A C atom (in C8H17CoN2; bonded to 3 H and C; C-C 1.52 Å; one of 4 alike) of the adsorbed product of the step O-H* + Co(iPr-amd)2 → O-Co(iPr-amd)* + HiPr-amd (iPr-amd = N,N'-diisopropylacetamidinato) on α-cristobalite SiO2(101) surface with 4.9 single silanol groups per nm² (coverage = 0.61/nm2) was studied in PBEsol ΔSCF on r2SCAN+rVV10 geometries (remark: its lab check passed, but had no case like this; the product may have lower forms), where its core-level C 1s binding energy (from the vacuum level of the adsorbate-free surface, calibrated to one measured line) equals 290.10 eV.